Computed values

compound  system  method  minimum Ca-Mo distance from the solute [Å]  net Bader charge of the Ca solute [e]  volume of the Voronoi polyhedron around the Ca solute [Å^3]
Ca in bcc Mo at the Σ = 3 symmetric tilt boundary, GB plane (112), rotation axis [1-10]  most stable site, one solute atom per 0.73 nm²  r2SCAN meta-GGA  2.74  1.07  17.4